Calculated properties

[vdW-DF2] hexagonal HfNi7 (P-6m2, #187), +3.6% shear strain between [1-100] and [0001]: average DOS within approximately ±0.2 eV of the Fermi level = 1.663 states/eV per atom, electron spin polarization in an energy window around EF = -23.41 %, largest atomic spin magnetic moment = 0.146 μB
[SCAN] Zr4MnPdP2 (Pm): average DOS within approximately ±0.2 eV of the Fermi level = 0.555 states/eV per atom, electron spin polarization in an energy window around EF = -0.09 %, largest atomic spin magnetic moment = 3.114 μB
[mTASK] β-Sn (I41/amd), +6.75% shear strain between [110] and [001]: average DOS within approximately ±0.2 eV of the Fermi level = 0.409 states/eV per atom, average electron speed at the Fermi level = 14.29 10⁵ m/s
[HSE06] orthorhombic Au4Li3 (Immm, #71): average DOS within approximately ±0.2 eV of the Fermi level = 0.210 states/eV per atom
[WC] tetragonal SrNiPb3 (I4mm, #107): average DOS within approximately ±0.2 eV of the Fermi level = 0.417 states/eV per atom
[PBEsol] tetragonal FeIr4AgGa2 (P4/mmm, #123): average DOS within approximately ±0.2 eV of the Fermi level = 0.582 states/eV per atom, electron spin polarization in an energy window around EF = 3.54 %, largest atomic spin magnetic moment = 3.071 μB, magnetocrystalline anisotropy energy (MAE, easy axis positive) = -0.453 meV/atom, volumetric magnetocrystalline anisotropy Kmc (positive for easy axis, negative for easy plane) = -5.173 MJ/m³, local orbital moment on the most magnetic species = 0.086 μB
[PBEsol] Sc2Cu2Al (P4/mbm), on the lattice of Sc2Cu2In (remark: doubtful): average DOS within approximately ±0.2 eV of the Fermi level = 0.750 states/eV per atom
[OFR2] hexagonal Ru2B3 (P63/mmc, #194), +1.12% shear strain between [11-20] and [0001]: average DOS within approximately ±0.2 eV of the Fermi level = 0.203 states/eV per atom
[r2SCAN] Ti2Cu3 (P4/nmm), +3.6% biaxial strain in the (001) plane: average DOS within approximately ±0.2 eV of the Fermi level = 0.357 states/eV per atom, electron spin polarization in an energy window around EF = -6.25 %, largest atomic spin magnetic moment = 0.314 μB, E(ε) − E(0) = 24.23 meV/atom, average in-plane stress (tensile positive) = 7.750 GPa
[LDA] cubic Fe4PtPd (F-43m, #216), +2% uniaxial strain along [001]: average DOS within approximately ±0.2 eV of the Fermi level = 0.797 states/eV per atom, electron spin polarization in an energy window around EF = -4.52 %, largest atomic spin magnetic moment = 2.179 μB, E(ε) − E(0) = 3.218 meV/atom, uniaxial stress (tension positive) = 4.567 GPa
[r2SCAN+SOC] PdNiPtSi2 (Pmc21), +1.2% biaxial strain in the (100) plane: average DOS within approximately ±0.2 eV of the Fermi level = 0.157 states/eV per atom
[LAK] tetragonal TiMo4 (I4/m, #87): average DOS within approximately ±0.2 eV of the Fermi level = 0.597 states/eV per atom
[OFR2] trigonal Nb3TiGe2Sn2 (P3m1, #156): average DOS within approximately ±0.2 eV of the Fermi level = 0.490 states/eV per atom
[LDA] tetragonal CaIrAl4Si2 (P4/mmm, #123), +2.4% shear strain between [100] and [001]: average DOS within approximately ±0.2 eV of the Fermi level = 0.205 states/eV per atom
[r2SCAN+SOC] monoclinic Nb2NiBi (P21/m, #11), +1% biaxial strain in the (010) plane, other dimensions held: average DOS within approximately ±0.2 eV of the Fermi level = 0.844 states/eV per atom, E(ε) − E(0) = 3.106 meV/atom, average in-plane stress (tensile positive) = 2.538 GPa
[vdW-DF-cx] WTi2S2Te4 (P3m1): average DOS within approximately ±0.2 eV of the Fermi level = 0.560 states/eV per atom
[BEEF-vdW] 4H-Ag, +3% shear strain between [1-100] and [11-20]: average DOS within approximately ±0.2 eV of the Fermi level = 0.283 states/eV per atom, average electron speed at the Fermi level = 13.92 10⁵ m/s, E(ε) − E(0) = 0.868 meV/atom, stress in shear = 0.636 GPa
[PBEsol] trigonal K2MgCoH6 (P-3m1, #164), at 5 GPa: average DOS within approximately ±0.2 eV of the Fermi level = 0.277 states/eV per atom
[HISS] monoclinic Ta2WMo6 (C2/m, #12): average DOS within approximately ±0.2 eV of the Fermi level = 0.351 states/eV per atom
[PBEsol] orthorhombic CaMn2O3 (Cmmm, #65), on the lattice of CaCu2O3: average DOS within approximately ±0.2 eV of the Fermi level = 0.326 states/eV per atom, electron spin polarization in an energy window around EF = -48.68 %, largest atomic spin magnetic moment = 2.822 μB
[HSE06] Li8Ag (I4/mmm): average DOS within approximately ±0.2 eV of the Fermi level = 0.382 states/eV per atom
[mBEEF] rhombohedral Pt3Te2 (R32, #155): average DOS within approximately ±0.2 eV of the Fermi level = 0.291 states/eV per atom
[r2SCAN] tetragonal NbPdNO (P4/nmm, #129), on the lattice of NbNiNO: average DOS within approximately ±0.2 eV of the Fermi level = 0.339 states/eV per atom
[AM05] monoclinic Hf4N3 (C2/m, #12): average DOS within approximately ±0.2 eV of the Fermi level = 0.345 states/eV per atom